| compound | space group | system | theory | remark | result |
|---|---|---|---|---|---|
| adsorbate-free InAs(110) | - | reaction SbH3(g) → SbH2* + H* (dissociative adsorption; SbH2 goes to the In atom and H to the As atom) at two bonded surface atoms (bare In and bare As), 1.57 nm² supercell | r²SCAN+rVV10 | not checked against measurements | E_ads of the unreacted molecule (negative = bound) -0.60 eV; energy of the product relative to the separated reactants -0.58 eV; energy of reaction from isolated reactants to product, at the best site identified -0.93 eV |
| SnSiSSe in SnS-type monolayer form, Si and S up, Sn and Se down | - | initialized with a polar distortion and relaxed | r²SCAN | not checked against measurements; another form is lower than the polar one | lattice parameter (armchair) 5.013 Å; zigzag lattice parameter a_zz 3.640 Å; thickness measured from the bottom atomic plane to the top atomic plane 2.76 Å; metal off-centring along the armchair axis 0.802 Å; vacuum-to-vacuum electrostatic potential step (top minus bottom) -0.995 V |
| initially bare amorphous InGaZnO4, then modified (added HCl: 6.0 per nm²) | - | recoil ejection of Cl from the surface, kick along the outward normal to the Cl atom, which has 1 Cl-Zn bond to the surface and lies 0.59 Å below the highest atom, 1.16 nm² cell at 0 K, one trajectory after a recoil of 5.093 eV | r²SCAN molecular dynamics | a learned potential made the glass | restoring force on the chlorine atom at t = 101.8 fs 0.24 eV/Å |
| I-covered (5.1 per nm²) rearranged C54-TiSi₂(001), starting from the bare surface | - | reaction 1/2 I2(g) → I(surface), 1.57 nm² supercell | r²SCAN+rVV10 | not checked against measurements; a rebuilt layer, which a real surface needn't reach | average reaction energy from zero to this coverage -2.09 eV; ΔE_r averaged over the coverage interval starting at 3.8 nm⁻² and ending at this coverage -2.22 eV |
| indium gallium oxide (amorphous, 3 In per 1 Ga) | - | In atom (bonded to 5 O; 3.43 Å from the defect) at two interstitial H from a split H2 (charge 0; as one H on metal and a hydroxyl; the metals nearest to either H are In at 1.9 Å, In at 2.4 Å, Ga at 2.4 Å, In at 2.5 Å and In at 2.9 Å) | HSE06 on r²SCAN geometries | such values missed their lab check, which had only other elements; a learned potential made the glass; the sign means little, as η is near 1 | ¹¹⁵In quadrupolar coupling constant C_Q 135 MHz |
| sinoite (N₂OSi₂) | - | Al–P defect pair (Al_Si–P_Si), charge +1, spin 1/2, about C1 symmetry, nucleus: O with 2 Si at 1.62 Å, 2.68 Å from the atom with the most spin | r²SCAN on HSE06 geometries | - | nuclear quadrupole coupling constant of ¹⁷O -5.12 MHz; net spin within the atom's Voronoi cell 0.029 electrons |
| gaseous YS | - | name: yttrium monosulfide | binary-encounter-Bethe (BEB) theory on G0W0 levels//ωB97X-D3(BJ) | not checked against measurements | electron-impact total ionization cross section (TICS) at 8 eV 0.494 Å²; electron-impact total ionization cross section (TICS) at 10 eV 2.27 Å²; electron-impact total ionization cross section (TICS) at 12 eV 4.24 Å²; electron-impact total ionization cross section (TICS) at 15 eV 6.50 Å²; electron-impact total ionization cross section (TICS) at 20 eV 8.89 Å²; electron-impact total ionization cross section (TICS) at 30 eV 11.1 Å² |
| ordered Hf₀.₅Zr₀.₅O₂ | No. 7 | W–vacancy defect pair (W_Hf–V_O), polar orthorhombic phase, Hf and Zr in alternate (001) planes, charge +3, spin 1/2, on the O site with 2 Hf and 2 Zr at a mean 2.19 Å, about C1 symmetry, nucleus: W with 6 O at 1.81 to 2.13 Å, part of the defect and with the most spin | PBEsol on HSE06 geometries | transition-metal guests' couplings missed their lab check; much of the isotropic part may be the PAW potential's error; the PAW potential made test molecules' isotropic parts too large; the orbital term is left out, and may be large; the isotropic part lacks core polarization | A_iso(¹⁸³W) -85.0 MHz |
| 1,3-cyclohexadiene on the Ir(100) surface | - | chd: 1,3-cyclohexadiene | optB88-vdW//rev-vdW-DF2 | the same calculation in rev-vdW-DF2 missed its lab check | adsorption energy ΔE_ads (exothermic negative) -2.84 eV; formation energy w.r.t. CH₄(g) + H₂(g) 3.66 eV |
| rutile GeO₂ | No. 136 | Ge monovacancy, total magnetic moment 1 μB for q = -3 and 0 μB for q = -4 | DD-r²SCAN | - | generalised configuration coordinate offset ΔQ between the -3 and -4 charge states 2.37 amu^½ Å; max. atomic displacement, -3/-4 0.17 Å |
| H-passivated Si(111) surface with one H per top-layer Si | - | ordered monolayer of the alkene C8H3F5 (Si-H* + R-CH=CH2 → Si-CH2CH2R*, R = pentafluorophenyl), 3.13 molecules/nm², 2 per cell | optB88-vdW on rev-vdW-DF2 geometries | not checked against measurements | monolayer formation energy per molecule from the uncoated substrate and the vapor (negative values favorable) -1.86 eV |
| cubic Ni | No. 225 | sheared along [1̄1̄2] on (111), cell otherwise free to relax | RPBE | past the first instability in PBEsol | true shear stress at a shear strain of 17.5% 13.0 GPa; true shear stress at a shear strain of 21% 14.4 GPa; true shear stress at a shear strain of 24.5% 15.1 GPa; true shear stress at a shear strain of 26.2% 15.2 GPa; true shear stress at a shear strain of 28% 15.1 GPa; true shear stress at a shear strain of 31.5% 14.5 GPa |
| F-covered bixbyite In₂O₃(111) with 3.4 F atoms per nm² | - | reaction In* + F* + iPrOH(g) → In(OiPr)* + HF(g) at a top In atom (originally bonded to 3 O and 3 F), 1.78 nm² supercell | rev-vdW-DF2//r²SCAN+rVV10 | not checked against measurements | ligand uptake energy (negative = exothermic) -0.21 eV |
| orthorhombic SiTi | No. 62 | I at an interstitial site, alternative low-energy site, I kicks out a host Si atom and occupies its site, coordinated by 7 Ti and 3 Si, 0.24 Å from the nearest ideal Si position, with host Si displaced off-lattice | r²SCAN | not checked against measurements; the lowest interstitial has a host atom off its site, which may take a high barrier to reach; the small cell strains the interstitial, raising its energy | ΔE without ZPE vs. the lowest-energy r2SCAN site (I next to 7 Ti and 4 Si, host Si off-lattice) 0.12 eV |
| hydroxylated monoclinic-phase HfO₂ (1̄11), OH site density 2.3 per nm² terminal plus 2.3 per nm² bridging | - | reaction O-H* + VOCl3 → O-VOCl2* + HCl (first ligand exchange), 1.31 nm² supercell | rev-vdW-DF2//r²SCAN+rVV10 | r2SCAN+rVV10 missed its lab check on barriers; a lower path may exist; the path ends above the lowest product, and the step's own rise may be far lower; the products lie above the transition state; the saddle covers only part of the step; the saddle may be that of another motion | overall kinetic barrier for reaction and desorption (largest cumulative climb between any state and a later one) 0.57 eV |
| Si₃H₈* → SiH₃SiHSiH₃* + H*, Co/Si-terminated CoSi(100), 0.6 iPr-dad nm⁻² precoverage | - | 1.56 nm² cell, iPr-dad: 1,4-diisopropyl-1,4-diazabutadiene | RPBE//rev-vdW-DF2 | an adsorbate has partly split; an adsorbed state may be short-lived; it may split as it lands | reaction barrier measured from the adsorbed reactant 0.31 eV |
| ethanol on bare NiO(100) | - | adsorbed as the whole molecule, 0.73 per square nanometre | r²SCAN+rVV10 | no Hubbard U | deformation energy of the substrate 0.07 eV; ΔE_def of the adsorbate 0.02 eV; interaction energy between the deformed adsorbate and the deformed surface -1.05 eV; non-local dispersion part of the adsorption energy -0.27 eV |
| gaseous Nb(tBu)Cl4⁻ | - | doublet, anion of: (tert-butyl)tetrachloroniobium | ωB97X-D3(BJ) | - | E_ZPE 3.426 eV |
| C-type O₃Y₂ | - | Ge–H defect pair (Ge_Y–Hᵢ), charge 0, C1 symmetry, local vibrational mode: the 3rd highest of 3, a bend or wag of H across its bond to O | r²SCAN | - | harm. freq. 748 cm-1; harmonic wavenumber after ¹⁶O → ¹⁸O isotopic substitution of one oxygen atom 1.00 Å from the defect's hydrogen 746 cm-1 |
| alpha-Al₂O₃ | - | Ca–H defect pair (Ca_Al–Hᵢ), charge +2, spin 1, about C1 symmetry, nucleus: O with 3 Al at 1.87 to 1.97 Å, 1 O at 2.14 Å and 1 Ca at 2.16 Å, 5.79 Å from the atom with the most spin | PBEsol on HSE06 geometries | - | isotropic ¹⁷O HFCC -21.3 MHz; anisotropic ¹⁷O hyperfine coupling constant b (A∥ = a + 2b) -30.4 MHz; nuclear quadrupole coupling constant of ¹⁷O -5.12 MHz; net spin within the atom's Voronoi cell 0.379 electrons |
| slab model of the tetragonal Hf₀.₅Zr₀.₅O₂ (101) surface (P42/nmc, free-standing, 6 cation layers) | - | indexed on a 3.6 × 3.6 × 5.2 Å cell, Hf and Zr in alternate planes, with 2 H2O taken up on each face, doped with 1 Ge for Hf per 45 Å² cell, dopants in the outermost cation layer at the face with the higher vacuum level before doping | PBEsol on r²SCAN+rVV10 geometries | the same calculation in r2SCAN+rVV10 missed its lab check | Ge dopant segregation energy referenced to the mid-film position, negative for favorable segregation -0.194 eV per Ge |
| gaseous Cr(CO)5(OH2) | - | name: aquapentacarbonylchromium | ωB97M-V//ωB97X-D3(BJ) | - | Cr(3d) character of the hole left by vertical ionisation 70 %; O(2p) character of the hole left by vertical ionisation 17 %; C(2p) character of the hole left by vertical ionisation 10 %; RMS radius of the orbital vacated by vertical ionization 1.6 Å |
| gaseous GaMe3(NMe3) | - | name: trimethyl(trimethylamine)gallium | binary-encounter-Bethe (BEB) theory on Hartree-Fock orbitals with an ωB97M-V threshold | this method missed its lab check | peak electron-impact TICS 22.7 Å² |
| a-InGaZnO (In:Ga:Zn = 2:1:3) | - | O atom (bonded to 3 In; 2.97 Å from the defect) at an O vacancy (charge +2; the missing O was bonded to 3 In and 1 Zn; nearest metals In at 2.1 Å, In at 2.4 Å, In at 2.7 Å, Zn at 2.8 Å and Zn at 3.4 Å) | r²SCAN | such values missed their lab check; a learned potential made the glass; includes a lasting rearrangement of the glass | electric quadrupole coupling constant C_Q of the O-17 nucleus 4.71 MHz; asymmetry parameter η of the electric field gradient tensor 0.05 |